[vdW-DF-cx] CoNiH2 (P4/mmm) (remark: doubtful: it includes the strain energy of another functional's geometry): formation energy referenced to the Fm-3m phases of NiH and CoH = 36.50 meV atom⁻¹